Computed values

| formula | symmetry | case | theory | remark | result |
|---|---|---|---|---|---|
| Zr4NiGa | P4/mcc | - | LDA | doubtful: it includes the strain energy of another functional's geometry | ΔH_f -0.38 eV atom⁻¹ |
| ScTiP | P4/nmm | (101) surface, 13.1 Å film | HSE06 | - | electronic DOS in a window of about ±0.2 eV centered on the Fermi energy 0.637 states/eV per atom |
| 2H-CuAlO2 | - | Pb(Cu), 1-in-8 replacement | r2SCAN+rVV10 | - | calculated largest spacing between adjacent energy levels near the Fermi level 0.734 eV; calculated E_gap (HOMO-LUMO) 0.000 eV |
| Ba2Ti2PN3 | Imma | - | r²SCAN | - | electronic DOS in a window of about ±0.4 eV centered on the Fermi energy 0.074 states/eV per atom |
| Zr5In3 | P6_3/mcm | In(Zr)^{×} (8-fold site), 32-atom supercell, Zr-rich conditions | PET-OMAD-S (machine-learned potential) | - | formation enthalpy 1.27 eV |
| β-cristobalite SiO2 | I-42d | Cr(Si), 1-in-16 replacement | r²SCAN | - | substitutional energy 3.79 eV |
| MgF2 | - | (110) surface slab, ~10 Å thick, outermost F replaced by Br | HSE06 | - | calculated bandgap energy 2.37 eV |
| Hf2ZrSiC4 | P3m1 | B(Si), 1-in-4 replacement | optB86b-vdW | - | net μ_spin per cell 0.998 Bohr magnetons; highest spin magnetic moment among all atomic sites 0.215 Bohr magnetons |
| L12 Ni3In | - | Mn(Ni), 8.33% Mn substitution | PBEsol+DMFT | - | highest long-lived on-site d-electron moment in the paramagnetic (PM) phase 3.624 Bohr magnetons; largest unscreened (instantaneous) d-shell local moment 3.763 Bohr magnetons |
| Ti2Al3 | - | (100) surface slab, ~8 Å slab cut parallel to {110} of the cubic parent structure, with Si occupying the outermost Al sites | r²SCAN | - | electronic DOS in a window of about ±0.2 eV centered on the Fermi energy 0.730 states/eV per atom |
| AgCu3 | Imma | (0 0 1)-oriented surface, t_film = 14.8 Å | HSE06 | - | workfunction 4.39 eV |
| Be2Zn3SSe4 | Cm | - | PBEsol | - | V/N 19.3 Å^3/atom |